Calculated properties

r²SCAN predicts that TiNb2Al (P42/mmc) has a density ρ of 6.30 g/cm^3, a decomposition energy ΔEd (compound minus competing phases) of 51 meV atom⁻¹, an atomization energy per atom of 5.52 eV per atom and a DOS at the Fermi level of 1.11 per eV per atom. r²SCAN gives Fe6C (C2/m) a density ρ of 7.54 g/cm^3, a decomposition energy ΔEd (compound minus competing phases) of 95 meV atom⁻¹, an atomization energy per atom of 4.99 eV per atom and a DOS at the Fermi level of 0.43 per eV per atom. r²SCAN gives SrRhN2 (P4/mmm) a density ρ of 5.14 g/cm^3, an atomization energy per atom of 4.53 eV per atom and a DOS at the Fermi level of 0.289 per eV per atom. r²SCAN+rVV10 predicts that SnAsS (P3̄m1) has a density ρ of 5.11 g/cm^3, a decomposition energy ΔEd (compound minus competing phases) of 230 meV atom⁻¹, an atomization energy per atom of 3.32 eV per atom and a DOS at the Fermi level of 0.28 per eV per atom.